Simulation summary

[DFT (r2SCAN)] beta-alane: net magnetic moment μ = 0.00 μB/atom
[PBEsol] Si: silicon with 2 N and 1 H added, in charge state +1, structure b302b5: relative energy (starting structure = 0) = -0.30 eV
[hybrid DFT (HSE06)] BiF₆Y (Pmn2₁, #31): computed direct band gap = 7.17 eV, computed electronic band gap Eg with SOC included = 5.75 eV
[r2SCAN+rVV10] niobium(V) oxychloride (Cc, #9): calculated density = 3.09 g cm⁻³, formation energy ΔEcp relative to the most competing phases = 128 meV/atom, cohesive energy per atom = 4.56 eV/atom; vs experimental value: NbOCl3 (P42/mnm): density 3.05 g/cm³
[hybrid DFT (HSE06)] Te₂TlTm (R3̄m, #166) (remark: 4f levels left out): computed direct band gap = 2.05 eV
[DFT (PBE)] Σ5(310) GB in Mo with two B solutes: grain boundary energy = -2.02 J/m^2, embrittling energy = -0.840 eV per solute, segregation energy of the most weakly bound solute = -3.76 eV, GB expansion δz = 0.479 Å
[PBEsol] polar orthorhombic HfO₂ with 2 Hf removed and 2 Si and 2 H incorporated (configuration 428306): relative energy (starting structure = 0) = -2.37 eV
[r2SCAN+rVV10] Ge₂S₃Tl₂ (R3̄m, #166): calculated density = 6.56 g cm⁻³, formation energy ΔEcp relative to the most competing phases = 154 meV/atom, cohesive energy per atom = 3.42 eV/atom, total density of states (TDOS) at EF = 0.01 per eV per atom
[PBEsol] InSe: monolayer InSe with 2 O added and 1 Se removed, structure 4999e5: relative energy (starting structure = 0) = -0.75 eV
[DFT (r2SCAN)] ZnTaAsO6 (P312): heat of formation = -1.99 eV/atom
[DFT (PBE)] NiAs-type BiRh, (101̄0) surface plane: surface energy per unit area = 0.74 J/m^2
[the study of a defect (r2SCAN, against HSE06's band edges, with one trapped carrier's self-interaction removed)] tetragonal PbTiO3 (P4mm), Al on Ti's site: defect formation energy (DFE) with EF at the center of the band gap, under defect-favoring growth conditions = 0.02 eV
[PBEsol] GaN: GaN with 1 Mg and 1 Zn added, and 2 Ga and 1 N removed, structure d6d0a7: relative energy (starting structure = 0) = -0.96 eV
[DFT (r2SCAN)] F₆SnTh (P2₁, #4): computed band gap = 4.90 eV
[DFT (r2SCAN)] BaSiAs2 (I-4m2): volume per atom = 25.5 A^3/atom
[DFT (r2SCAN)] GaRh₂Sn₃ (Cmmm, #65): net magnetic moment μ = 0.00 μB/atom
[hybrid DFT (HSE06)] F₄O₃Ta₂ (Cmcm, #63): computed band gap = 4.65 eV
[r2SCAN+rVV10] B₂CdO₆Pb (R3̄, #148): calculated density = 6.50 g cm⁻³, formation energy ΔEcp relative to the most competing phases = -15 meV/atom, cohesive energy per atom = 5.35 eV/atom
[DFT (r2SCAN)] GaNi₃Sb (P6̄m2, #187), (112̄0) surface plane, spin-paired calculation: surface energy per unit area = 1.47 J/m^2
[hybrid DFT (HSE06)] α-lithium nitridoborate: computed band gap = 4.69 eV
[HSE06 defect energies in mass action] WS2, doped with 10^18.4 cm⁻³ Nb, grown at 900 °C with anion share 0 (remark: an upper limit): log10 of the compensating charge density in cm⁻³ = 12
[r2SCAN+rVV10] sodium hexafluorotantalate (R3̄, #148): net magnetic moment μ = 0.00 μB/atom
[a learned potential, which relaxed it where DFT didn't] CuRbTe (P6₃mc, #186): volume V from ML-potential-only geometry optimization = 31.73 A^3/atom, formation energy ΔEf predicted by a machine-learned interatomic potential (MLIP) for its own relaxed structure = -0.639 eV/atom, energy above the convex hull after relaxation with a machine-learned potential alone = 79 meV/atom
[hybrid DFT (HSE06)] ClH₄Rb₅ (P4/m, #83): computed direct band gap = 4.50 eV
[DFT (r2SCAN)] Ge₂Ru₅TiV₂ (P4/mbm, #127): heat of formation = -0.12 eV/atom
[r2SCAN+rVV10] B₂LaRh₃ (P6/mmm, #191), (101̄0) surface plane: surface energy per unit area = 2.31 J/m^2
[band alignment in G0W0 (on r2SCAN's bands)] CoNbO₄ (C2/m, #12), (110) surface plane: ionization energy (G0W0) = 6.55 eV, EA (G0W0, most stable surface) = 4.79 eV
[DFT (r2SCAN)] gadolinium oxychloride (R3̄m, #166): computed band gap = 4.47 eV
[DFT (r2SCAN)] AlNi₄Sr (Cmmm, #65), (100) surface plane, spin-paired calculation: surface energy per unit area = 1.42 J/m^2
[DFT (PBE)] AsHgInTe (R3m, #160): formation energy ΔEcp relative to the most competing phases = 26 meV/atom
[r2SCAN+rVV10] LaLiTe₂ (I4₁/amd, #141): volume per atom = 32.1 A^3/atom
[DFT (r2SCAN)] Cu₂MgY₂ (P4/mbm, #127): calculated density = 5.07 g cm⁻³, formation energy ΔEcp relative to the most competing phases = -13 meV/atom, cohesive energy per atom = 3.78 eV/atom, total density of states (TDOS) at EF = 1.07 per eV per atom